Simulation summary

| Crystal | Symmetry | System | Theory | Energy relative to the unstrained cell [meV/atom] | Mean in-plane stress, positive in tension [GPa] |
|---|---|---|---|---|---|
| SnGeTe2 | C2/m | -1.5% (100) biaxial strain | PET-MAD-S 1.6 (machine-learned potential) | 2.199 | -0.799 |